{"formula": "SiC", "sg": "F-43m", "case": "Sc on Si's site at the C core of the Lomer edge dislocation, Burgers vector 1/2⟨110⟩, line along ⟨110⟩, glide plane (001), core structure: 5/7 ring, one defect per 12.3 Å of line", "xc": "r²SCAN", "remark": "the crystal between the cell's cores is strongly sheared", "distance from Sc to its nearest atom (in the bulk, charge -1) [Å]": 2.10, "Löwdin charge of Sc (in the bulk, charge -1) [e]": 1.04}
{"formula": "single Sc impurity in OSG (SiCOH) with a CH3/Si ratio of 1", "case": "charge +2, mean over cells' lowest sites", "xc": "r²SCAN", "remark": "this method missed its lab check; the glass is a bond-switching model", "distance from Sc to its nearest atom [Å]": 2.21}
{"formula": "extra Sc atom in fluorosilicate glass (SiOF) with 7% F", "case": "charge 0, mean over cells' lowest sites", "xc": "r²SCAN", "remark": "this method missed its lab check; the glass is a bond-switching model", "distance from Sc to its nearest atom [Å]": 1.89}